According to HISS, Al1 As1 B3 N3 in Cm, No. 8 (remark: doubtful) has a calculated E_g of 0.86 eV.
At the MACE-MPA-0 (machine-learned potential) level, La1 Ni4 Zn1 in Cmmm, No. 65 (fixed LaPd₄Zn cell) (remark: without LO-TO splitting) shows a highest phonon wavenumber at q = 0 (without LO–TO splitting) of 165 cm⁻¹.